Compound & Space group & Case & Functional & Burgers vector magnitude of the slip [Å] \\
\hline
aluminium antimonide & #216 & 1/6[11-2](111) slip, in the glide set, under 2% compressive biaxial strain in the plane & DFT-r2SCAN & 2.472 \\
cobalt monoaluminide & #221 & [001](100) slip & DFT-r2SCAN & 2.823 \\
zinc telluride & #216 & 1/6[11-2](111) slip, in the glide set, with 10×10²⁰ free electrons per cm³ & DFT-r2SCAN & 2.496 \\